DFT results

formula; space group; system; method; remark; result
wurtzite AlN; P63mc; Ir on Al's site, charge -1, spin 3/2, about C3v symmetry, nucleus: N with 3 Al at 1.84 to 1.85 Å and 1 Ir at 2.14 Å, 2.14 Å from the atom with the most spin, mean of 3 alike; r2SCAN on HSE06 geometries; in a test radical the isotropic part was over 25% off the all-electron value; "isotropic part of the nitrogen-14 hyperfine tensor 7.85 MHz; ¹⁴N dipolar HFCC A_dip (A∥ = A_iso + 2A_dip) 1.46 MHz"
h-BN; P6₃/mmc; (O(N) + O(N)) complex, at the measured lattice, charge +1, spin 1/2, about Cs symmetry, nucleus: N with 3 B at 1.44 Å, 3.11 Å from the atom with the most spin; r2SCAN on HSE06 geometries; in a test radical the isotropic part was over 25% off the all-electron value; "isotropic part of the nitrogen-14 hyperfine tensor 11.0 MHz; ¹⁴N dipolar HFCC A_dip (A∥ = A_iso + 2A_dip) 2.10 MHz"
GaN; -; (Mn(Ga) + Fᵢ) complex, charge +2, spin 1/2, about Cs symmetry, nucleus: N with 1 Mn at 1.56 Å and 1 Ga at 2.03 Å, 1.56 Å from the atom with the most spin; r2SCAN on HSE06 geometries; "may be spin-contaminated; in a test radical the isotropic part was over 25% off the all-electron value"; "isotropic part of the nitrogen-14 hyperfine tensor -24.6 MHz; ¹⁴N dipolar HFCC A_dip (A∥ = A_iso + 2A_dip) -15.1 MHz"
theta-Al2O3; C2/m; N on O's site next to a vacancy of Al, charge -1, spin 1/2, on the Al site with 4 O at a mean 1.77 Å and the O site with 3 Al at a mean 1.79 Å, about C1 symmetry, nucleus: N with 1 O at 1.35 Å and 2 Al at 1.89 to 2.02 Å, part of the defect and with the most spin; DD-PBE0 on HSE06 geometries; this charge is never the stable one; "isotropic part of the nitrogen-14 hyperfine tensor 25.2 MHz; ¹⁴N dipolar HFCC A_dip (A∥ = A_iso + 2A_dip) 31.8 MHz; e²Qq/h (¹⁴N) -5.87 MHz; spin density integrated over the atom's Voronoi cell 0.605 electrons"
beta-Si₃N₄; -; (Si(N) + Si(N)) complex, charge +1, spin 1/2, on the N site with 3 Si at a mean 1.73 Å and the N site with 3 Si at a mean 1.73 Å, about C3 symmetry, nucleus: N with 3 Si at 1.72 Å, 6.01 Å from the atom with the most spin; r2SCAN on HSE06 geometries; "this charge is never the stable one; in a test radical the isotropic part was over 25% off the all-electron value"; "isotropic part of the nitrogen-14 hyperfine tensor 1.02 MHz; ¹⁴N dipolar HFCC A_dip (A∥ = A_iso + 2A_dip) 0.20 MHz"
A-La₂O₃; -; (N(O) + N(O)) complex, charge +3, spin 1/2, on the O site with 4 La at a mean 2.39 Å and the O site with 4 La at a mean 2.39 Å, about Ci symmetry, nucleus: N with 1 N at 1.18 Å and 4 La at 2.58 to 2.99 Å, part of the defect and with the most spin, mean of 2 alike; PBEsol on HSE06 geometries; -; "isotropic part of the nitrogen-14 hyperfine tensor 1.66 MHz; ¹⁴N dipolar HFCC A_dip (A∥ = A_iso + 2A_dip) 19.5 MHz; e²Qq/h (¹⁴N) 4.49 MHz; spin density integrated over the atom's Voronoi cell 0.379 electrons"
sinoite (Si₂N₂O); -; (Al(Si) + N(O)) complex, charge 0, spin 1, about C1 symmetry, nucleus: N with 3 Si at 1.70 to 1.74 Å, 2.73 Å from the atom with the most spin; PBEsol on HSE06 geometries; -; "isotropic part of the nitrogen-14 hyperfine tensor 3.26 MHz; ¹⁴N dipolar HFCC A_dip (A∥ = A_iso + 2A_dip) 2.32 MHz; e²Qq/h (¹⁴N) -1.60 MHz; spin density integrated over the atom's Voronoi cell 0.085 electrons"
monoclinic HfO2; P21/c; N on O's site next to Ti on Hf's site, charge +2, spin 1/2, on the O site with 3 Hf at a mean 2.08 Å, about C1 symmetry, nucleus: N with 1 O at 1.37 Å, 1 Ti at 2.01 Å and 1 Hf at 2.34 Å, part of the defect and with the most spin; hybrid DFT (HSE06); -; "isotropic part of the nitrogen-14 hyperfine tensor 34.3 MHz; ¹⁴N dipolar HFCC A_dip (A∥ = A_iso + 2A_dip) 40.6 MHz; e²Qq/h (¹⁴N) -5.80 MHz; η 0.63; spin density integrated over the atom's Voronoi cell 0.792 electrons; PAW-sphere s spin population of the atom 0.022 electrons"